Ir2CuZn in P4mm, (110) facet, 5.7-Å-thick slab
functional: BEEF-vdW
work function Φ: 5.18 eV

BaLaAu4, (11-20) slab, ~7 Å thick, indexed on the ordered crystal's axes
functional: TM
work function Φ: 3.40 eV

CaPtAs in P-6m2, (11-20) facet, 8.4-Å-thick slab
functional: r2SCAN meta-GGA
work function Φ: 3.89 eV

CaLa5Au6 in Immm, (001) facet, 15.7-Å-thick slab
functional: DFT (PBEsol)
work function Φ: 2.79 eV

Ta3VW2 in P4/mmm, (110) facet, 9.0-Å-thick slab
functional: DFT (PBEsol)
work function Φ: 4.86 eV

CoPd3 in P4/mmm, (110) surface, 7.6 Å film
functional: HSE06 hybrid DFT
work function Φ: 4.79 eV

Sc5SbSe5, (100) slab, ~12 Å thick, indexed on the ordered crystal's axes
functional: DFT (PBEsol)
work function Φ: 3.84 eV

Ti2PdN in P63/mmc, (11-20) surface, 7.4 Å film
functional: r2SCAN meta-GGA
work function Φ: 3.49 eV